Calculated properties

amorphous SiOCN with 11% H (modelled as Si40O40N18C10H14), reaction Si-C + HCl → Si-Cl + H-C of one molecule with one Si-C bond, at one 1.88 Å bond picked as typical, with the attacked Si bonded to 2 O and 2 C, and the leaving C to 2 H and 2 Si at angles of 106°, 107° and 120° to the bond, in the product
functional: r²SCAN+rVV10
remark: the glass is a bond-switching model
r(Si_attacked–C_leaving): 3.44 Å
Si···Cl separation of the attacked centre and the guest molecule's Cl: 2.06 Å
distance between the Cl of the molecule and the transferred H: 2.28 Å
distance between the leaving C and the transferred H: 1.07 Å

4H-CSi, Al–B defect pair (Al_Si–B_C), 4H polytype, charge -1, spin 1/2, on the hexagonal site of Si and the quasi-cubic site of C, about Cs symmetry, nucleus: C with 3 Si at 1.85 Å and 1 Al at 1.96 Å, 3.29 Å from the atom with the most spin
functional: DD-PBE0 on HSE06 geometries
carbon-13 contact hyperfine coupling: 8.53 MHz
dipolar ¹³C hyperfine coupling constant T (A∥ = a_iso + 2T): 3.43 MHz
site spin magnetisation (Voronoi-cell integration): 0.030 electrons

first transition state in the aqueous cleavage of the Si-N bond of Si(CH2SiH3)(OH)2-NHSiH3 (a cluster model of SiCN) by HF with H3PO4, 3 further explicit waters, etchant at 1 mol/L, its parts already together, associative path; at this point: Si-F forms and H transfer
functional: ωB97M-V/SMD//B3LYP-D4
Wiberg index of the scissile Si–N bond to the leaving group: 0.48
IAO atomic charge at the Si centre: 1.77 e
IAO charge on the leaving N: -0.94 e
Si-F WBO (bond being formed): 0.17

fluorinated monoclinic HfO2(-111), with 18.3 F per nm², reaction Hf(C2H5)* + F* + Zn(C2H5)2(g) → Hf(C2H5)2* + ZnF(C2H5)(g) at a top Hf atom (originally bonded to 6 F; already out on the surface, 6.3 Å from its lattice site), in a rebuilt form of the surface, 1.31 nm² cell
functional: RPBE//r²SCAN+rVV10
remark: not checked against measurements; the surface has many rebuilt forms, and lower ones may exist; the surface is metastable, as it has a lower form
reaction energy of the ligand uptake step: 1.45 eV